DFT results

Ca2EuBi2 (P-3m1); r2SCAN+rVV10; electron DOS mass m$_{de}$ 1.5 m0; electron effective density of states (Nc) at 300 K 4.4e+19 cm^-3; E(next same-spin CB) − E(lowest CB) 0.25 eV; effective hole mass 13 m0; density of states effective mass of holes 8.6 m0; effective density of states for holes at T = 300 K 6.4e+20 cm^-3
PuAmO$_3$ (Pnma, no. 62); DFT-r2SCAN; electron DOS mass m$_{de}$ 6.7 m0; electron effective density of states (Nc) at 300 K 4.3e+20 cm^-3; E(next same-spin CB) − E(lowest CB) 0.00 eV; spin splitting between the conduction band edges 1.61 eV; effective hole mass 15 m0; density of states effective mass of holes 11 m0